Simulation summary

ωB97X-D3(BJ) gives the gas-phase abstraction Ir(MeCp)(chd) + F → Ir(cyclo[C(CH2)CHCHCHCH])(chd) + HF (chd: 1,3-cyclohexadiene) a r(C–H) of the reacting bond in the first reactant of 1.10 Å, a MBO of the reacting C–H bond in reactant 1 of 0.96, a Hirshfeld charge of Ir in the first reactant of 0.15 e and a reaction-centre C charge in the first reactant by Hirshfeld partitioning of -0.11 e.
ωB97X-D3(BJ) gives the gas-phase abstraction Co(EtCp)2 + H → Co(cyclo[C(CHCH3)CHCHCHCH])(EtCp) + H2 a r(C–H) of the reacting bond in the first reactant of 1.10 Å, a MBO of the reacting C–H bond in reactant 1 of 0.94, a Hirshfeld charge of Co in the first reactant of 0.11 e and a reaction-centre C charge in the first reactant by Hirshfeld partitioning of -0.07 e.
ωB97X-D3(BJ) predicts that the reactant complex of the gas-phase abstraction Ru(MeCp)2 + H → Ru(cyclo[C(CH2)CHCHCHCH])(MeCp) + H2 (doublet) has a C–H separation for the bond that undergoes scission in the reaction of 1.10 Å, a MBO of the C–H bond that breaks in the reaction of 0.96, an interatomic distance for the H-H bond made in the reaction of 5.48 Å and a H–H Mayer bond order (bond formed in the reaction) of 0.00.
ωB97X-D3(BJ) predicts that the transition state of the gas-phase abstraction Sc(N(CH3)2)3 + OH → Sc(CH3NCH2)(N(CH3)2)2 + H2O (doublet path) has an interatomic distance R(C-H) of the cleaving bond of 1.42 Å, a Mayer bond order for the C-H bond being cleaved of 0.52, an incipient O–H bond distance of 1.23 Å and a Mayer bond order (MBO) of the O–H bond being formed of 0.43.
ωB97X-D3(BJ) predicts that the gas-phase abstraction Ir(Me-amd)(CO)2 + O → Ir(CH3NC(CH2)NCH3)(CO)2 + OH (Me-amd: N,N'-dimethylacetamidinate) has a r(C–H) of the reacting bond in the first reactant of 1.10 Å, a MBO of the reacting C–H bond in reactant 1 of 0.94, a Hirshfeld charge of Ir in the first reactant of 0.06 e and a reaction-centre C charge in the first reactant by Hirshfeld partitioning of -0.10 e.
ωB97X-D3(BJ) gives the transition state of the gas-phase abstraction Mo(N(CH3)2)4 + CH3 → Mo(CH3NCH2)(N(CH3)2)3 + CH4 (doublet path) an interatomic distance R(C-H) of the cleaving bond of 1.48 Å, a Mayer bond order for the C-H bond being cleaved of 0.37, an incipient C–H bond distance of 1.44 Å and a Mayer bond order (MBO) of the C–H bond being formed of 0.39.
ωB97X-D3(BJ) gives the gas-phase abstraction Rh(MeCp)(chd) + CH3 → Rh(cyclo[CH2CHCHCHCHCH])(MeCp) + CH4 (chd: 1,3-cyclohexadiene) a r(C–H) of the reacting bond in the first reactant of 1.11 Å, a MBO of the reacting C–H bond in reactant 1 of 0.94, a Hirshfeld charge of Rh in the first reactant of 0.33 e and a reaction-centre C charge in the first reactant by Hirshfeld partitioning of -0.08 e.
ωB97X-D3(BJ) gives the reactant complex of the gas-phase abstraction Sc(Me-amd)Cp2 + OH → Sc(CH3NC(CH2)NCH3)Cp2 + H2O (doublet; Me-amd: N,N'-dimethylacetamidinate) a C–H separation for the bond that undergoes scission in the reaction of 1.10 Å, a MBO of the C–H bond that breaks in the reaction of 0.94, a r_O–H (bond formed during the reaction) of 2.69 Å and a Mayer bond order of the O–H bond formed in the reaction of 0.00.
ωB97X-D3(BJ) gives Pt(acac)2(g) + O(g) → Pt(CH3C(O)CHC(CH2)O)(acac)(g) + OH(g) (acac: acetylacetonate) a r(C–H) of the reacting bond in the first reactant of 1.10 Å, a MBO of the reacting C–H bond in reactant 1 of 0.96, a Hirshfeld charge of Pt in the first reactant of 0.34 e and a reaction-centre C charge in the first reactant by Hirshfeld partitioning of -0.11 e.
ωB97X-D3(BJ) gives the reactant complex of the gas-phase abstraction Rh(EtCp)(CO)2 + O → Rh(cyclo[C(CHCH3)CHCHCHCH])(CO)2 + OH (triplet) a C–H separation for the bond that undergoes scission in the reaction of 1.10 Å, a MBO of the C–H bond that breaks in the reaction of 0.92, a r_O–H (bond formed during the reaction) of 2.60 Å and a Mayer bond order of the O–H bond formed in the reaction of 0.00.
ωB97X-D3(BJ) gives the transition state of the gas-phase abstraction Rh(EtCp)(chd) + CH3 → Rh(cyclo[CH2CHCHCHCHCH])(EtCp) + CH4 (doublet path; chd: 1,3-cyclohexadiene) an interatomic distance R(C-H) of the cleaving bond of 1.26 Å, a Mayer bond order for the C-H bond being cleaved of 0.59, an incipient C–H bond distance of 1.46 Å and a Mayer bond order (MBO) of the C–H bond being formed of 0.45.
ωB97X-D3(BJ) predicts that the abstraction Pt(CH3)2(CO)2(g) + NH2(g) → Pt(CH2)(CH3)(CO)2(g) + NH3(g) has a r(C–H) of the reacting bond in the first reactant of 1.10 Å, a MBO of the reacting C–H bond in reactant 1 of 0.95, a Hirshfeld charge of Pt in the first reactant of 0.27 e and a reaction-centre C charge in the first reactant by Hirshfeld partitioning of -0.26 e.
ωB97X-D3(BJ) predicts that the transition state of the gas-phase abstraction Ru(cymene)(chd) + CH3 → Ru(cyclo[CH2CHCHCHCHCH])(cymene) + CH4 (doublet path; chd: 1,3-cyclohexadiene, cymene: p-cymene) has an interatomic distance R(C-H) of the cleaving bond of 1.27 Å, a Mayer bond order for the C-H bond being cleaved of 0.56, an incipient C–H bond distance of 1.43 Å and a Mayer bond order (MBO) of the C–H bond being formed of 0.48.
ωB97X-D3(BJ) gives the gas-phase abstraction Ni(Me-amd)2 + CH3 → Ni(CH3NC(CH3)NCH2)(Me-amd) + CH4 (Me-amd: N,N'-dimethylacetamidinate) a r(C–H) of the reacting bond in the first reactant of 1.11 Å, a MBO of the reacting C–H bond in reactant 1 of 0.95, a Hirshfeld charge of Ni in the first reactant of 0.18 e and a reaction-centre C charge in the first reactant by Hirshfeld partitioning of -0.07 e.
ωB97X-D3(BJ) predicts that the transition state of the gas-phase abstraction Ti(N(CH3)2)2Cl2 + OH → Ti(CH3NCH2)(N(CH3)2)Cl2 + H2O (doublet path) has an interatomic distance R(C-H) of the cleaving bond of 1.41 Å, a Mayer bond order for the C-H bond being cleaved of 0.52, an incipient O–H bond distance of 1.23 Å and a Mayer bond order (MBO) of the O–H bond being formed of 0.41.
ωB97X-D3(BJ) predicts that the gas-phase abstraction Ru(acac)2(CO)2 + OH → Ru(CH3C(O)CHC(CH2)O)(acac)(CO)2 + H2O (acac: acetylacetonate) has a r(C–H) of the reacting bond in the first reactant of 1.10 Å, a MBO of the reacting C–H bond in reactant 1 of 0.96, a Hirshfeld charge of Ru in the first reactant of 0.45 e and a reaction-centre C charge in the first reactant by Hirshfeld partitioning of -0.11 e.
ωB97X-D3(BJ) predicts that the reactant complex of the gas-phase abstraction Pt(acac)2 + CH3 → Pt(CH3C(O)CHC(CH2)O)(acac) + CH4 (doublet; acac: acetylacetonate) has a C–H separation for the bond that undergoes scission in the reaction of 1.10 Å, a MBO of the C–H bond that breaks in the reaction of 0.95, a r_C–H (bond formed during the reaction) of 3.60 Å and a Mayer bond order of the C–H bond formed in the reaction of 0.00.
ωB97X-D3(BJ) predicts that the abstraction Ga(CH3)3(g) + NH2(g) → Ga(CH2)(CH3)2(g) + NH3(g) has a r(C–H) of the reacting bond in the first reactant of 1.10 Å, a MBO of the reacting C–H bond in reactant 1 of 0.95, a Hirshfeld charge of Ga in the first reactant of 0.52 e and a reaction-centre C charge in the first reactant by Hirshfeld partitioning of -0.29 e.
ωB97X-D3(BJ) predicts that the reactant complex of the gas-phase abstraction SiH(N(CH3)2)3 + OH → SiH(N(CH2)(CH3))(N(CH3)2)2 + H2O (doublet) has a C–H separation for the bond that undergoes scission in the reaction of 1.10 Å, a MBO of the C–H bond that breaks in the reaction of 0.95, a r_O–H (bond formed during the reaction) of 2.21 Å and a Mayer bond order of the O–H bond formed in the reaction of 0.00.
ωB97X-D3(BJ) predicts that the gas-phase reaction between B(CH3)3 and atomic Br yielding B(CH2)(CH3)2 and HBr by abstraction has a r(C–H) of the reacting bond in the first reactant of 1.11 Å, a MBO of the reacting C–H bond in reactant 1 of 0.91 and a reaction-centre C charge in the first reactant by Hirshfeld partitioning of -0.22 e.
ωB97X-D3(BJ) gives the transition state for the gas-phase abstraction reaction Ti(CH3)Cl3 + CH3 → Ti(CH2)Cl3 + CH4 (doublet path) an interatomic distance R(C-H) of the cleaving bond of 1.29 Å, a Mayer bond order for the C-H bond being cleaved of 0.53, an incipient C–H bond distance of 1.41 Å and a Mayer bond order (MBO) of the C–H bond being formed of 0.49.